Simulation summary

r2SCAN meta-GGA predicts that monoclinic calcium palladium silicide (CaPd3Si2) (space group C2/m) has a −ΔE_rxn for N2 uptake of 3.67 eV per molecule and a relative mass taken up as N2 in the first step of 1.7 %.
r2SCAN meta-GGA gives orthorhombic Mn5Co intermetallic (space group Cmmm) a −ΔE_rxn for N2 uptake of 3.10 eV per molecule and a relative mass taken up as N2 in the first step of 3.1 %.